Computed values

Ag1 Cu2 Se4 Ta1 in P-42m was studied in r2SCAN+rVV10, where its bandgap pressure coefficient α_P equals -30.0 meV/GPa, its calculated hydrostatic deformation potential of the gap (dE_g/dlnV) equals 1.02 eV, its calculated change in the smallest direct energy gap per unit volumetric strain equals 1.17 eV and its bulk modulus −V(∂P/∂V) equals 34.1 GPa.
Within r2SCAN meta-GGA, YNbIr2Sb2 in Pmn21 is found to have a C44 of 64.0 GPa, a C55 of 69.3 GPa and a C66 of 65.1 GPa.
Within r2SCAN meta-GGA, ordered La2In0.75Ga0.25 in Cmc21 is found to have a ρλ figure of merit along the worst transport axis of 45.7 ×10⁻¹⁶ Ω m².
gamma-SnF2 was studied in r2SCAN shifted to the HSE06 gap, where its zero-frequency electronic refractive index equals 1.80, its high-frequency dielectric constant equals 3.26, its n at 589 nm equals 1.86, its zero-frequency electronic birefringence Δn(0) equals 0.028, its optical anisotropy Δn (589 nm) equals 0.035 and its V_d equals 21.
Ca6 Nb1 O8 in Fm-3m was studied in HSE06 hybrid DFT, where its calculated smallest direct band-gap energy E_g,dir equals 1.70 eV.
Within r2SCAN+rVV10, Ta2NbMoS8 in Pmm2 is found to have a magnitude of the Nb spin magnetic moment with spin-orbit coupling of 0.45 μ_B.
CaAg2F8 in P4/mcc was studied in r2SCAN meta-GGA, where its net magnetic moment μ equals 0.0 μ_B/atom.
Within r2SCAN meta-GGA, Al2 Pd1 V1 in P4/mmm is found to have a lightness in the CIE L*a*b* color space of 80, a colour parameter a* of -2, a colour coordinate b* of 2 and a CIE 1976 a,b chroma of 3.
Ag3 Cl10 Rb4 in I4/mmm was studied in r2SCAN+rVV10, where its formation energy per atom equals -1.5 eV per atom.
In2GaBi in P4/mmm was studied in r2SCAN+rVV10, where its In 5s projected DOS at the Fermi level (states/eV per In atom) equals 0.13, its In 5p projected DOS at the Fermi level (states/eV per In atom) equals 0.25, its Ga 4s projected DOS at the Fermi level (states/eV per Ga atom) equals 0.088, its Ga 4p projected DOS at the Fermi level (states/eV per Ga atom) equals 0.35, its Bi 6s projected DOS at the Fermi level (states/eV per Bi atom) equals 0.034 and its Bi 6p projected DOS at the Fermi level (states/eV per Bi atom) equals 0.43.
Within r2SCAN meta-GGA, ScRuP in P-62m is found to have a plasma frequency ω_p of 4.12 eV, an rms band velocity at the Fermi level of 5.71 ×10⁵ m/s, a figure of merit ρ_0λ of 17.1 ×10⁻¹⁶ Ω m², a ħω_p,min of 1.52 eV, a largest principal value of ω_p of 6.80 eV and a ρλ product along the best axis of 6.48 ×10⁻¹⁶ Ω m².
Within r2SCAN meta-GGA, Ca2 Ge1 P1 Pt6 in Pmmn is found to have a DOS at E_F of 0.45 per eV per atom.
Cu2 Ga2 Hf1 in I4/mmm was studied in r2SCAN meta-GGA, where its small-sphere absorption in water over the 400–700 nm range equals 19 μm²/μm³ and its small-sphere absorption in water over the 700–1350 nm range equals 7.1 μm²/μm³.
Zr6Sn2Si in P-62m was studied in r2SCAN meta-GGA (remark: metallic, and in good metals electrons carry most of the heat), where its B/G ratio equals 1.77, its speed of sound (longitudinal) equals 5.50 km/s, its transverse elastic wave velocity v_t equals 3.12 km/s, its mean sound velocity v_m equals 3.47 km/s, its Debye temperature θ_D equals 369 K and its minimum phonon thermal conductivity equals 0.83 W/m·K.
Fe1 Li4 O12 Te2 V1 in P1 was studied in r2SCAN+U, where its DOS effective mass m_d* of the conduction band equals 4.0 m_0, its conduction-band effective DOS at room temperature equals 2e+20 cm^-3, its energy of the next same-spin conduction band above the lowest conduction band equals 0.13 eV, its hole eff. mass equals 7.5 m_0, its valence band DOS mass equals 8.2 m_0 and its valence band effective density of states N_v at room temperature equals 5.8e+20 cm^-3.
Within r2SCAN meta-GGA, Ca2 Ga1 Ir2 Zn3 in Cm is found to have a real permittivity ε′ at 633 nm of -9.8 and an imaginary permittivity ε″ at 633 nm of 23.